First-principles data

Crystal; Symmetry; Case; Functional; Remark; Result
bulk GaP (F-43m) in which 3.12% of the gallium sites are occupied by aluminum (impurity density 7.7×10²⁰ cm⁻³); -; ordered array of charge-neutral dopants, undoped r2SCAN cell parameters, dopant point group -43m; DFT (r2SCAN); not checked against measurements; "avg. NN bond length at the Al atom 2.361 Å; magnitude of the Al off-centring from the lattice site 0.00 Å; average nearest-neighbor distance of the replaced atom in the undoped crystal 2.361 Å"
amorphous oxide of Ga and Zn in the atomic ratio 5:1; -; "Ga atom (neighbours O at 1.85, 1.88, 1.98 and 2.16 Å; H at 1.62 Å; nearest metal Ga at 2.83 Å; 1.62 Å from the defect) at an O vacancy holding one H (charge 0; as H on metal; the missing O was bonded to 3 Ga and 1 Zn; nearest metals Ga at 1.6 Å, Ga at 1.9 Å, Ga at 2.0 Å, Zn at 2.6 Å and Ga at 3.5 Å)"; HSE06 on r²SCAN geometries; "a learned potential made the glass; this form is never the stable one in HSE06"; "Ns↑ − Ns↓ in the atom's PAW sphere 0.022 electrons; p spin population ρp inside the atom's PAW sphere 0.030 electrons; on-site d spin population (PAW sphere) 0.005 electrons"
polar orthorhombic (Pca2_1) HfO2, Al on 3.12% of cation sites, Y on 3.12% of cation sites, compensating O vacancies on 1.56% of O sites; -; zero external stress, one Hf30AlYO63 SQS supercell, one domain, index 1 for the long axis and 3 for the polar axis, pointing along P relative to fluorite; DFT (PBEsol); not checked against measurements; "piezoelectric tensor component d33 -2.1 pm/V; piezoelectric tensor component d31 -3.5 pm/V; piezoelectric tensor component d32 -1.7 pm/V; piezoelectric tensor component d15 -2.8 pm/V; piezoelectric tensor component d24 8.6 pm/V; film piezoelectric modulus d33,f under substrate clamping, along c -3.61 pm/V"
a regular Si-O bond near the interface of amorphous HfO2 on amorphous SiO2; -; 1.3 Å into the amorphous SiO2 from interface 1, total charge 0, reaction: among the atoms of Si-O + HCl, a step that breaks Cl-H and forms O-H and Si-Cl; RPBE + transition-state theory with a kT/h prefactor; "one path at one site in one model; a more direct path may be much lower; more than one step, with one saddle converged; not checked against measurements"; "log10 of the ZPE-corrected forward rate constant in s⁻¹ at 125 °C -20.6; log10 of the ZPE-corrected forward rate constant in s⁻¹ at 400 °C -6.7"
Al(N(CH3)2)Br* → Al(N(CH3)2)* + Br* on the Al-terminated D0_23-ZrAl3(110) surface; -; -; optB88-vdW//rev-vdW-DF2; this method puts whole depositions too far uphill; energy change of the surface reaction, each species adsorbed on its own 0.41 eV
ZrSi2 (zirconium disilicide); Cmcm, orthorhombic; Pt_i migration, c < a < b setting; DFT (r2SCAN); -; "q_Bader(Pt) at the transition state -2.05 e; local magnetic moment on Pt in the transition state 0 μB; defect relaxation volume in the saddle-point configuration 19.9 Å3; shortest Pt-Si interatomic distance at the saddle point 2.30 Å; shortest Pt-Zr interatomic distance at the saddle point 2.82 Å"
amorphous 3:2:1 indium-gallium-zinc oxide; -; "O atom (bonded to 2 In, 1 Ga and 1 Zn; 3.41 Å from the defect) at interstitial H (charge +1; as a hydroxyl; nearest metals Ga at 2.4 Å, In at 2.6 Å, Ga at 2.7 Å, Ga at 3.1 Å and Ga at 3.2 Å)"; LAK on r²SCAN geometries; "such values missed their lab check; a learned potential made the glass; includes a lasting rearrangement of the glass"; oxygen-17 quadrupolar coupling C_Q -0.64 MHz
HfO2; Pca21; C on O's site next to Ta on Hf's site, charge 0, spin 1/2, on the O site with 3 Hf at a mean 2.10 Å, about C1 symmetry, nucleus: O with 2 Hf at 2.05 to 2.16 Å and 1 Ta at 2.11 Å, 2.69 Å from the atom with the most spin; hybrid DFT (HSE06); "this charge is never the stable one; the electron may be partly the host's own"; p contribution to the site's PAW-sphere spin magnetisation 0.029 electrons